Calculated properties

[r2SCAN] YFe8Al4 (I4/mmm): net magnetic moment μ = 1.46 μB/atom
[r²SCAN+rVV10] Li3BO3 (P21/c): net magnetic moment μ = 0.00 μB/atom